Q: What does transition-state theory with Eckart tunneling on CCSD(T)//ωB97X-D3(BJ) give for the gas-phase ligand exchange WH3Cl2 + AlH3 → WH4Cl + AlH2Cl (remark: not checked against measurements; in ωB97M-V at 300 °C it's limited by collisions, so only an upper bound; one step's saddle wasn't found in DFT; part of the path wasn't followed, so the barrier may be higher; overstated, as the saddle lies below the reactants; the pair may be trapped as a complex; strong spin-orbit coupling is left out; its basis overbinds saddles with such heavy atoms, so the barrier is probably too low)?
A: The log10 of the high-pressure-limit rate constant (cm³ molecule⁻¹ s⁻¹) at 100 °C is -9.4, the log10 of the high-pressure-limit rate constant (cm³ molecule⁻¹ s⁻¹) at 200 °C is -9.3, the log10 of the high-pressure-limit rate constant (cm³ molecule⁻¹ s⁻¹) at 300 °C is -9.3 and the log10 of the high-pressure-limit rate constant (cm³ molecule⁻¹ s⁻¹) at 400 °C is -9.3.